DFT results

compound	symmetry	case	functional	remark	density of states within about 0.2 eV of the Fermi level [states/eV per atom]
HfTiAsP	P-3m1	(11-20) surface plane, 9.0 Å thin film	DFT (r2SCAN)	-	0.508
Nb3CN2	P21	(110) surface, 8.8 Å film	DFT (r2SCAN)	-	0.466
Cd4SnSe5	I4/mmm	(100) surface, 6.0 Å film	DFT (r2SCAN)	doubtful	0.267
intermetallic Au4Ag5In	C2/m	(100) surface plane, 7.2 Å thin film	DFT (r2SCAN)	doubtful	0.233
Pd	Fm-3m	(311) surface, 10.5 Å film	HISS	-	0.870
AuGeTe4	-	(100) surface slab, ca. 10 Å thick, in the ordered crystal's own setting, outermost Te sites occupied by S	HSEsol+SOC	doubtful	0.348
Hf2Al	I4/mcm	(100) surface, 16.9 Å film	hybrid DFT (HSE06)	-	0.598
HfGeTe	-	(100) surface slab, thickness ≈ 10 Å, Si substituted for the outermost Ge	hybrid DFT (HSE06)	-	0.233